Computed values

Formula	Symmetry	System	Theory	Remark	Result
gaseous W(NH2)⁺	-	cation of: amidotungsten	ωB97M-V//ωB97X-D3(BJ)	-	ground-state spin multiplicity (2S + 1) 5
TiN (titanium(III) nitride)	Fm-3m	isotropic in-plane tensile strain, (100) orientation, out-of-plane lattice spacing optimized	DFT-r2SCAN	past the first instability in r2SCAN	interatomic distance of the most elongated Ti-N neighbor pair at 18% applied biaxial strain 2.497 Å; interatomic distance of the most elongated Ti-N neighbor pair at 20% applied biaxial strain 2.539 Å
W	Im-3m	O trapped at a vacancy	RPBE on rescaled r2SCAN geometries	not checked against measurements	common logarithm of the vacancy content per matrix atom that puts half of the O in O–vacancy complexes at 100 °C -42.1; common logarithm of the vacancy content per matrix atom that puts half of the O in O–vacancy complexes at 400 °C -23.6; common logarithm of the vacancy content per matrix atom that puts half of the O in O–vacancy complexes at 800 °C -15.0
Ti(OiPr)4 adsorbed on Ru(0001), with a full layer of H in fcc hollows	-	associative (non-dissociative) adsorption at 0.63 nm⁻²	r2SCAN+rVV10	-	adsorbate net charge from Bader analysis -0.01 e; ΔΦ -0.91 eV
4H-carborundum	-	Si-site Ti, 4H, Si(k) site, neutral charge state, defect concentration 1×10²⁰ cm⁻³, directionally averaged	PBEsol (partly with r2SCAN force constants) + T-matrix and Boltzmann transport	the same calculation in r2SCAN missed its lab check; from a small supercell, whose images affect the defect strongly	LTC at 300 K with the defect modelled solely by its mass difference ΔM 320 W/mK; LTC at 300 K with the defect modelled solely by changes in interatomic force constants 274 W/mK
reaction Mo(N(CH3)2)2(NH)* → Mo(N(CH3)2)2* + NH* on Mo/N-terminated β-Mo2N(001)	-	-	rev-vdW-DF2	this method missed its lab check	E_a from the adsorbed reactant 1.17 eV
gallium zinc oxide (amorphous, 5 Ga per 1 Zn)	-	Ga atom (with a share of the trapped electrons; neighbours O at 1.90, 1.92 and 1.99 Å; nearest metal Ga at 2.48 Å; 3.2 Å from the defect) at interstitial H (charge -1; as a hydroxyl; nearest metals Ga at 2.6 Å, Zn at 2.7 Å, Ga at 3.1 Å, Ga at 3.2 Å and Ga at 3.3 Å)	r2SCAN ΔSCF	not checked against measurements; a learned potential made the glass; metals trap two of the electrons, and in HSE06 such forms are almost never as stable as charge +1; includes a lasting rearrangement of the glass; without the cell's charged background, about 0.2 eV higher per unit of positive charge	ΔBE(Ga 2p) relative to the Ga mean in the defect-free film -0.28 eV
excess Sb atom in non-crystalline W₂N	-	initial guess: largest voids, structure relaxed, mean across sites	DFT-r2SCAN	a learned potential made the glass	Bader charge of Sb at rest -0.31 e; Bader volume of Sb at rest 21.6 Å³; m_Sb at the local minimum 0.0 Bohr magnetons; distance from Sb to its nearest neighbor at rest 2.71 Å
a-InGaZnO₄ obtained at a quenching rate of 270 K ps⁻¹	-	O atom (bonded to 1 In and 2 Ga; 3.22 Å from the defect) at an O vacancy holding two H (charge 0; as two H on metals; the missing O was bonded to 3 Zn; nearest metals Zn at 1.6 Å, Zn at 2.1 Å, Zn at 2.3 Å, Zn at 3.1 Å and In at 3.7 Å)	LAK on r2SCAN geometries	such values missed their lab check; a learned potential made the glass	¹⁷O C_Q 4.74 MHz
second intermediate in the aqueous cleavage of the Si-O bond of SiF2-O in the ring SiF2O(SiH2O)2 (a cluster model of strained SiO2) by water (helped by H3PO4)	-	3 further explicit waters, etchant at 1 mol/L, associative path; at this point: adduct	ωB97M-V/SMD//B3LYP-D4	-	Wiberg bond order between the central Si and the leaving O 0.52; IAO-derived charge of the silicon center 1.95 e; IAO charge on the leaving O -1.00 e
bare (110) face of Al	-	recoil ejection of Al from the surface, kick along the outward normal to the Al atom, which has 7 Al-Al bonds to the surface and is outermost, 0.90 nm² cell at 0 K	RPBE on r2SCAN geometries	the same calculation in r2SCAN missed its lab check on differences between elements' cohesive energies	rigid dissociation energy for loss of neutral Al (no atoms relaxed) 3.32 eV
non-crystalline Ga₂O₃	-	Ga atom (neighbours O at 1.91, 1.98, 2.01, 2.03 and 2.29 Å; nearest metal Ga at 2.81 Å; 1.71 Å from the defect) with the most spin in its sphere at an O vacancy (charge +1; the missing O was bonded to 3 Ga; nearest metals Ga at 1.7 Å, Ga at 2.0 Å, Ga at 2.8 Å, Ga at 3.1 Å and Ga at 3.4 Å)	LAK on r2SCAN geometries	not checked against measurements; a learned potential made the glass; it may ionize in a larger cell; the isotropic part lacks core polarization; this form is never the stable one in HSE06	isotropic hyperfine coupling a_iso of gallium-69 1672 MHz; smallest-magnitude ⁶⁹Ga A-tensor principal value 1634 MHz; intermediate-magnitude ⁶⁹Ga A-tensor principal component 1636 MHz; ⁶⁹Ga hyperfine coupling A_zz (largest-magnitude principal value) 1747 MHz